Calculated properties

| Formula | Symmetry | Theory | Result |
|---|---|---|---|
| Pd6CuAg2 | C2/m | r2SCAN | mean Bader basin volume (Pd) 15.6 Å³; mean Bader basin volume (Cu) 11.3 Å³; mean Bader basin volume (Ag) 15.3 Å³ |
| K2U3O8(IO3)4 | P-1 | r2SCAN | mean Bader basin volume (K) 19.7 Å³; mean Bader basin volume (U) 14.5 Å³; mean Bader basin volume (I) 17.1 Å³; mean Bader basin volume (O) 15.9 Å³ |